DFT results

With DFT-HSE06, we obtain for S migration along Si⁴⁺-O-Si⁴⁺ in amorphous SiO$_2$ (model B, across site 26, Si-O-Si angle 136°) a migration barrier of 0.33 eV.